We ran rev-vdW-DF2 on the band of the Si-O stretch of OH bonded to Si (mixed with the motion of the slab's own bonds; the lower in wavenumber of 2 such; one mode per cell) at the reacting site before the step O-HfCl3* + N2H4 → O-HfCl2(NHNH2)* + HCl (earlier: HfCl4 binds at O-H and loses Cl as HCl) on SiO2(101) (α-cristobalite, 4.9 single silanols/nm²) (simulation cell of 1.6 nm²) and found that its mean length of the stretching bonds is 1.647 Å.